Computed values

* Hf9GeTe17 [P3m1]: r2SCAN meta-GGA density 7.49 g/cm³, energy above competing phases 79 meV/atom, cohesive energy 4.58 eV/atom, states at Fermi level 0.27 per eV per atom